Computed values

Q: What does optB88-vdW//rev-vdW-DF2 give for cyclo[C(CHCH)CHCHCHCHCH]* + O* → cyclo[C(CHCH)CCHCHCHCH]* + OH* on Mo(321) (remark: the same calculation in rev-vdW-DF2 missed its lab check; the barrier may be too low, as DFT didn't follow the whole path; a lower minimum lies just before the saddle)?
A: The barrier height from the separately adsorbed reactants is 1.42 eV.

Q: What does a collision-limit estimate on ωB97M(2)//PBE0-D3(BJ) give for the gas-phase reaction [SbF3]2 → 2 SbF3 (remark: not checked against measurements; the dimer is a loose pair)?
A: The log10 of an upper bound on the high-pressure rate constant in s⁻¹ at 200 °C is 12.6.

Task: estimate the HSE06 + one-dimensional multiphonon theory result for N(O) in ZnO (spin state with total moment 2 μB for defect charge +3 and 1 μB for defect charge +2) (remark: one charge is never the lowest (negative U); from an extrapolated curve; other routes probably dominate; such values missed their lab check badly, and real capture can be far faster).
Answer: direct non-radiative multiphonon capture cross-section for electrons at room temperature, defect initially in charge state +3 3.5e-15 cm², direct non-radiative multiphonon capture cross-section for electrons at 150 K, defect initially in charge state +3 4.5e-15 cm², direct non-radiative multiphonon capture cross-section for electrons at 450 K, defect initially in charge state +3 2.9e-15 cm², nonradiative electron capture coefficient at room temperature, direct multiphonon emission, for a center initially in charge state +3 8.2e-08 cm³/s and E_σ for electron capture near 300 K, initial charge state q = +3 -0.01 eV

Task: estimate the rev-vdW-DF2//r²SCAN+rVV10 result for the reaction Ru(acac)2(CO)2 → Ru(acac)(CO)2* + acac* (with further changes of bonds; Ru(acac)2(CO)2 = bis(acetylacetonato)dicarbonylruthenium) on clean C54-TiSi2(001) surface (1.57 nm² of surface per supercell) (remark: not checked against measurements; other bonds change too; the slab has a lower form).
Answer: ΔE_r for forming the adsorbed products from the non-interacting reactants -4.16 eV

Q: What does r²SCAN+rVV10 give for B(OMe)3 adsorbed on bare Cu(111) (intact molecule, surface coverage 1.14 nm^-2) (remark: this method missed its lab check)?
A: The adsorption energy (negative if bound) is -0.77 eV.

Q: What does transition-state theory on HSE06-D3(BJ)//r²SCAN+rVV10 give for the etch step SOCl2(g) → Cl (on 1 Hf) + SOCl (on 1 Hf and 1 O) (SOCl2 breaking its S-Cl bond) on bare a-HfO2 (periodic surface cell, 1.19 nm² in area) (remark: not checked against measurements; one patch of a glass that a learned potential made)?
A: The base-10 logarithm of the forward rate constant in s⁻¹ at 25 °C, with the adsorbed state as the initial state is 5.5, the base-10 logarithm of the forward rate constant in s⁻¹ at 250 °C, with the adsorbed state as the initial state is 8.3 and the base-10 logarithm of the forward rate constant in s⁻¹ at 600 °C, with the adsorbed state as the initial state is 9.8.

Task: estimate the r²SCAN+rVV10 result for the etch step (*Ge)2(*GeH)GeH + HF(g) + H2O(g) → (*Ge)2GeHF + *GeH2 + H2O(g) (HF breaking the Ge-Ge dimer bond, with H2O as the proton's relay) on Ge(100)-(2×1), with one H on each dimer atom (1.28 nm² cell).
Answer: r(Ge–F) (newly formed bond, product) 1.77 Å and r(Ge–H) (newly formed bond, product) 1.53 Å

Q: What does CCSD(T)//ωB97X-D3(BJ) give for the gas-phase dissociation GaMe(OiPr) → Ga(OiPr) + CH3 (remark: not checked against measurements)?
A: The 0 K bond dissociation energy is 0.85 eV.

Task: estimate the LAK on r²SCAN geometries result for an O atom (bonded to 1 In, 1 Ga and 1 Zn; to 1 In, 1 Ga and 2 Zn without the defect; 3.53 Å from the defect) at interstitial H (charge +1; as a hydroxyl; nearest metals Ga at 2.5 Å, Zn at 2.5 Å, Zn at 2.5 Å, Zn at 2.6 Å and Zn at 2.9 Å) in amorphous In-Ga-Zn oxide (In:Ga:Zn = 1:1:4) (remark: such values missed their lab check; a learned potential made the glass; the sign means little, as η is near 1).
Answer: C_Q(¹⁷O) 2.77 MHz

Q: What does PBE0-D3(BJ)//ωB97X-D3(BJ) give for the reactant complex of the gas-phase protolysis MoO2Br2 + CH3CH(CH3)OH → MoO2(CH3CH(CH3)O)Br + HBr (singlet state) (remark: not checked against measurements)?
A: The enthalpy minus the summed enthalpies of the isolated reactants, all at 298 K is -46.9 kJ/mol.

Task: estimate the r2SCAN result for an O atom (bonded to 1 Ga and 2 Zn; 3.01 Å from the defect) at interstitial H (charge +1; as a hydroxyl; nearest metals Zn at 2.3 Å, Ga at 2.4 Å, In at 2.5 Å, In at 2.8 Å and Zn at 3.0 Å) in amorphous phase of InGaZnO4 (3 K/ps quench) (remark: not checked against measurements; a learned potential made the glass; includes a lasting rearrangement of the glass; without the cell's charged background, about 0.2 eV higher per unit of positive charge; with the core hole its sign may differ).
Answer: ΔE_B(O 1s, initial state) with respect to the pristine-film O average -0.06 eV and ΔE_B(O 1s, initial state) with respect to the same site in the defect-free cell 0.11 eV

Task: estimate the transition-state theory on rev-vdW-DF2//r²SCAN+rVV10 (no better than guessing on published processes) result for the initial uptake of (1-ethyl-1,4-cyclohexadiene)(ethylbenzene)ruthenium after the inhibitor acetic acid (100 Pa; a layer with a one-molecule gap in each cell wherever it stays) on bare Ru(0001) surface relative to amorphous SiO2 with 4.1 OH nm⁻² (precursor pressure of 10 Pa) (remark: this method missed its lab check on sticking probabilities; first steps on ideal surfaces, not a film's selectivity; one patch of a glass that a learned potential made; the limits are for a further step that takes 1 s or no time; the reference surface relaxed to a lower form; the slab has a lower form; this approach missed its lab check on selectivity; uptake on Ru(0001) is rough; uptake on SiO2 is rough).
Answer: lower bound on log10 of the ratio of uptake rates, Ru(0001) to SiO2, at 150 °C -11.6 and upper limit of log10(R_Ru(0001)/R_SiO2) for uptake at 150 °C -5.4

Q: What does PBE0-D3(BJ)/SMD//B3LYP-D4 give for the splitting of the germanium model compound GeH2(GeH3)-GeH3 at the Ge-Ge bond by the OH⁻ anion in water (1 M etchant, +3 explicit H2O, direct reaction, no adduct formed) (remark: this method missed its lab check)?
A: The G(reactant complex) − G(separated reactants) at 25 °C is 32.7 kJ/mol, the Gibbs free energy of the intermediate (bond cleaved, new group on the central atom) relative to the separated reactants at 25 °C is 90.0 kJ/mol, the Gibbs energy ΔG of transition state 2 (transfer of hydrogen) relative to the infinitely separated reactants at 25 °C is 107.4 kJ/mol and the relative Gibbs energy of the post-reaction complex (25 °C, separated reactants as zero) is 46.4 kJ/mol.

Task: estimate the PBEsol result for tetragonal (P42/nmc) Hf0.5Zr0.5O2 doped with 6.25 at.% Ti (cation basis) (on a (111) polar-phase template at -2% epitaxial strain, in its own energetically favored orientation, one Hf15Zr15Ti2O64 quasirandom configuration) (remark: the same calculation in r2SCAN+rVV10 missed its lab check; the tetragonal cell is distorted, and is tetragonal only on average).
Answer: energy relative to the polar o-phase (Pca2_1) film -1.3 meV per formula unit

Q: What does HSE06 give for near-interface O vacancy in Al2O3/GaN(0001) (2.7 Å from the Ga-face GaN (0001) interface (interface 1) into the amorphous Al2O3, bonded to 3 Al) (remark: one site in one model; one charge is only metastable; includes a wider rearrangement of the stack; a nearby site is lower; a lower state of another sort isn't counted; not converged with the cell's size; a lower structure may be missing; this method missed its lab check)?
A: The E(+2/0) − E_V, with E_V of GaN is 3.45 eV, the distance below the GaN CBM of the Fermi level at which charge states +2 and 0 have equal formation energy is -0.23 eV, the trap energy E_T − E_V for the +2/0 transition, with respect to the a-Al2O3 valence band is 4.15 eV and the trap depth below the conduction band of amorphous Al2O3, +2/0 transition is 1.29 eV.

Q: What does r²SCAN on r²SCAN+rVV10 geometries give for an S atom (bonded to H and C, and to Ti of the surface) of intact adsorbed PhSH on bare TiN(100) (coverage 0.86 per nm²)?
A: The Bader charge on S in the ground state is 0.09 e, the Bader charge of S with the core hole (hole charge included) is -0.18 e and the Bader electrons gained by the adsorbate upon core-hole creation (overestimates the charge transfer) is 0.93.